compound & symmetry & system & theory & remark & result \\
\hline
GaN & - & In(Ga)–Mg(Ga) pair, net charge -1 e & r2SCAN meta-GGA & - & N Bader charge (one atom, 1.3 Å from the defect center) -1.70 e; N Bader charge (one atom, 2.2 Å from the defect center) -1.73 e; N Bader charge (mean of 2 atoms, 2.7 Å from defect centre) -1.61 e; Ga Bader charge (mean of 4 atoms, 2.8 Å from defect centre) 1.61 e; N Bader charge (mean of 2 atoms, 3.2 Å from defect centre) -1.72 e; Ga Bader charge (one atom, 3.5 Å from the defect center) 1.61 e \\
hexagonal La2O3 & - & Zr(La)–H(i) pair, charge +1, spin 1/2, about C1 symmetry, nucleus: La with 7 O at 2.33 to 2.94 Å and 1 H at 2.71 Å, 2.71 Å from the atom with the most spin & DD-PBE0 on HSE06 geometries & this charge is never the stable one & atomic spin population (Voronoi partitioning) 0.032 electrons \\
InGaZnO4 & P2/m & Sn on Ga's site next to a vacancy of Ga, with its cations ordered, net spin 1 μB at charge -1 and 0 μB at charge -2 & r2SCAN meta-GGA & one charge is never the lowest (negative U); such energies were too low in their lab check & vertical emission energy for radiative capture of an electron by the defect in charge state -1 0.63 eV; vertical optical transition energy for electron ionization at q = -2 1.47 eV; photon energy of vertical emission on hole capture at charge -2, if radiative 0.32 eV; vertical excitation energy from the VBM to the defect level, initial charge state -1 1.17 eV \\
orthorhombic Ta3N5 & - & Fe(i), under the most favourable growth conditions for the dopant, Δμ_Fe = 0 eV relative to the elemental phase & r2SCAN with HSE06 band edges & a lower state may be missing; not checked against measurements & formation energy with the Fermi level at midgap 0.07 eV \\
MoO2I2(ads) → MoOI2(ads) + O(ads) on Mo(321) at a CO precoverage of 7.2 nm⁻² & - & 1.11 nm² surface supercell & r2SCAN+rVV10//rev-vdW-DF2 & the same calculation in rev-vdW-DF2 missed its lab check on clean surfaces' barriers; the layer rearranges into a higher form than its reference, and a lower one may exist; it may split as it lands; the saddle has no imaginary mode on a rigid slab; the surface itself rearranges & ETS − EIS, with the adsorbed reactant as initial state 0.23 eV \\
Si & - & As(Si)–Se(Si) pair, charge 0, spin 1/2, about C3v symmetry, nucleus: Si with 4 Si at 2.36 Å, 5.81 Å from the atom with the most spin, mean of 6 alike & HSE06 hybrid DFT & probably depends on the cell's size; the isotropic part lacks core polarization & ²⁹Si HFC Axx (principal value of smallest magnitude) -19.8 MHz; ²⁹Si hyperfine parameter A2 (principal values ordered by magnitude) -20.0 MHz; ²⁹Si principal hyperfine coupling constant of largest magnitude -21.3 MHz \\
HCOOH(ads) → COOH(ads) + H(ads) on Ir(211) at a CH2CHCH2 precoverage of 1.8 nm⁻² & - & 1.09 nm² surface supercell & rev-vdW-DF2 & not checked against measurements & reaction energy at infinite separation of the adsorbed species -0.92 eV \\
baddeleyite (ZrO2) & - & Ti(Zr), N↑ − N↓ equivalent to 1 μB at q = -1 and 2 μB at q = -2 & HISS & such values missed their lab check & energy released on relaxing charge state -1 from the equilibrium geometry of charge state -2 to its own 1.03 eV; Huang–Rhys factor S for relaxation in charge state -1 from the geometry of charge state -2 16; 1D effective phonon energy ħΩ, charge -1, -1/-2 CCD 60 meV; energy released on relaxing charge state -2 from the equilibrium geometry of charge state -1 to its own 0.94 eV; Huang–Rhys factor S for relaxation in charge state -2 from the geometry of charge state -1 15; 1D effective phonon energy ħΩ, charge -2, -1/-2 CCD 55 meV \\
a-InGaO (In:Ga = 1:5) & - & O atom (bonded to 2 In and 1 Ga at 1.84 to 2.17 Å), undefected host, quenched structure no. 5 & r2SCAN meta-GGA & such values missed their lab check; a learned potential made the glass & ¹⁷O C_Q -3.16 MHz; electric field gradient asymmetry parameter 0.75 \\
low-cristobalite SiO2(101) with surface fluorine at an areal density of 4.9 nm⁻² & - & surface F atom (bonded to C of the adsorbate; 0.3 Å above the adsorbate-free surface's top heavy atom) beside reacted CF2 (turned into CF3 (with F from the slab, on Si)), at a coverage of 0.61/nm² & r2SCAN+rVV10 & other products may be lower & surface–adsorbate F–C bond length 1.36 Å \\
In-Ga-Zn oxide (amorphous, 1:2:1 metal atomic ratio) & - & O atom (bonded to 1 In and 3 Ga; to 1 In and 2 Ga without the defect; 2.59 Å from the defect) at an O vacancy with one H 3.9 Å away (charge -1; as H on metal; the missing O was bonded to 1 In and 2 Ga; the metals nearest to the vacant site are In at 1.4 Å, Ga at 1.7 Å, Zn at 2.2 Å, Ga at 2.8 Å and Zn at 3.6 Å) & LAK on r2SCAN geometries & such values missed their lab check; a learned potential made the glass; metals trap two of the electrons, and in HSE06 such forms are almost never as stable as charge +1; the sign means little, as η is near 1 & ¹⁷O C_Q 2.85 MHz \\
Si0.75Ge0.25(001) channel strained to Si with HfO2/SiO2 as gate dielectric & - & added O atom (bonded to 1 H at 0.96 Å and 1 Si at 1.64 Å with an angle of 119°; 0.4 Å into the amorphous SiO2 from the Si0.75Ge0.25/SiO2 interface at the channel's upper face) at a Si dangling bond (backed by one Ge, one O and one Si) with added OH (charge 0; 0.2 Å into the amorphous SiO2 from the Si0.75Ge0.25/SiO2 interface at the channel's upper face) in a stack & HSE06 ΔSCF & atoms' shifts narrowly missed their lab check; one small model of the interface; the alloy is an ordered stand-in & O 1s XPS chemical shift from the mean line inside the amorphous SiO2 on the top face of the channel in the defect-free stack -0.54 eV \\
the aqueous oxidation of the Ge-H bond of Ge(SiH3)2(OH)-H (a cluster model of SiGe) by H2O2 & - & 3 further explicit waters, etchant at 1 mol/L, multistep oxidation & ωB97M-V/C-PCM//B3LYP-D4 & this method missed its lab check; probably too high, as this functional overestimates saddles with a long O-O bond & G_rel of TS2 (H–O formation, Ge–H and O–O scission, 25 °C, zero at isolated reactants) 155.0 kJ mol⁻¹ \\
gas-phase reaction cyclo[CH2CH2CHCHCHCHCHCH] → cyclo[CH2CHCHCHCHCHCHCH] + H & - & - & r2SCAN+rVV10//PBE0-D3(BJ) & - & ΔH_rxn at 298 K 213.1 kJ mol⁻¹ \\
gaseous Hf(OtBu)2 & - & name: bis(tert-butoxo)hafnium & G0W0@ωB97X-D3(BJ)//ωB97X-D3(BJ) & not checked against measurements & binding energy of the occupied level numbered 1 from the HOMO, degenerate sets counted once 6.3 eV; binding energy of the occupied level numbered 2 from the HOMO, degenerate sets counted once 10.4 eV; binding energy of the occupied level numbered 3 from the HOMO, degenerate sets counted once 10.7 eV; binding energy of the occupied level numbered 4 from the HOMO, degenerate sets counted once 12.6 eV; binding energy of the occupied level numbered 5 from the HOMO, degenerate sets counted once 13.1 eV; binding energy of the occupied level numbered 6 from the HOMO, degenerate sets counted once 13.2 eV \\
a-GaZnO (Ga:Zn = 2:1) & - & Ga atom (bonded to 4 O; 3.76 Å from the defect) at interstitial H (charge -1; as H on metal; nearest metals Ga at 1.7 Å, Ga at 1.8 Å, Zn at 2.7 Å, Zn at 3.0 Å and Ga at 3.1 Å) & LAK on r2SCAN geometries & such values missed their lab check; a learned potential made the glass; usually not the lowest form at this charge & ⁷¹Ga NMR quadrupolar coupling parameter C_Q -18.3 MHz \\
one Ar atom on free-standing monolayer 1H-MoS2 with a vacancy of one Mo and three of its S neighbours (cut from the upper face) & - & saddle-point configuration for penetration & r2SCAN+rVV10 & the defect has reconstructed, with an atom moved to another site & widening of the pore, nearest-Mo in-plane shift away from the guest, averaged 0.12 Å; maximum displacement d_max of any atom in the sheet 1.54 Å; substrate deformation energy 2.67 eV; total magnetic moment 0.00 μB; largest antiparallel local magnetic moment (magnitude, within the PAW sphere) 0.58 μB; largest on-site moment in the PAW sphere, magnitude 0.58 μB \\
wurtzite-type AlN with strontium substituted on 12.5% and zirconium on 12.5% of the cation sites & - & zero pressure, single Al36Sr6Zr6N48 SQS realization, lowest switching path found with all atoms free to move independently, 48 f.u. & DFT (PBEsol) & not checked against measurements & transition-state energy for polarization switching, relative to the initial polar state 45.3 meV per formula unit \\
monoclinic HfO2 & P21/c & Ca on Hf's site next to interstitial F, net spin 0 μB at charge -1 and 1 μB at charge -2 & HSE06 hybrid DFT & the same atoms are lower as another defect; a lower electronic state was found; it has rearranged away from the named sites; one charge is never the lowest (negative U); the host also self-traps holes; such barriers missed their lab check, and real ones can be far lower & Eb,p (classical, CC diagram, q = -2 before capture) 0.00 eV \\
β-Si3N4(0001) with 6.0 NH2 and 6.0 NH per nm² & - & reaction N-ZrCl(NH2)2* + NH3 → N-Zr(NH2)3* + HCl (co-reactant's ligand exchange; following N-H* + ZrCl4 → N-ZrCl3* + HCl and then N-ZrCl3* + NH3 → N-ZrCl2(NH2)* + HCl and then N-ZrCl2(NH2)* + NH3 → N-ZrCl(NH2)2* + HCl; the grafted Zr is bonded to one N and three NH2 of the surface), 1.50 nm² cell & RPBE//r2SCAN+rVV10 & r2SCAN+rVV10 missed its lab check on barriers & ΔE‡ relative to the adsorbed reactants 0.97 eV; transition state energy ETS referenced to the non-interacting reactants 0.78 eV; reverse energy barrier starting from an intermediate 0.82 eV; overall Ea (max. rise from any state to a later state, incl. desorption) 1.77 eV \\
AlH(CH3)2* → Al(CH3)2* + H* on Al/Ni-terminated NiAl(110) with 3.2 preadsorbed CH2CHCH2 per nm² & - & 0.94 nm² surface supercell & rev-vdW-DF2 & this method missed its lab check on clean surfaces' barriers; the layer rearranges into a lower form than its reference & Ea,rev (from separately adsorbed products) 0.32 eV \\
one additional H atom incorporated in an amorphous Ru80P20 matrix & - & single cell, highest saddle point on the lowest-barrier percolation path, Ru neighbors at 1.70, 1.72 and 1.82 Å, no ZPE correction & RPBE on rescaled r2SCAN geometries & the same calculation in r2SCAN missed its lab check on diffusion barriers; for H in metallic glasses such barriers are mostly above the measured ones; a learned potential made the glass & activation energy Qp for permeation from gaseous H2 on a per-atom basis 0.69 eV; activation energy of the diffusion coefficient 0.63 eV \\
O2 adsorbed on a Ru(10-15) slab already carrying 2.4 Me-amd per nm² & - & 1.69 nm² cell, Me-amd: N,N'-dimethylacetamidinate & RPBE//rev-vdW-DF2 & the same calculation in rev-vdW-DF2 missed its lab check on clean surfaces; an adsorbed state may be short-lived; it may split as it lands; the clean surface's cell may differ in width & coverage-induced change in adsorption energy from the clean surface (positive if weaker) 1.44 eV \\
AlN & - & B(Al)–Ca(Al) pair, charge state +1, C1 symmetry & PBEsol at r2SCAN's lattice & - & smallest bond length r(B–N) at the defect centre 1.452 Å \\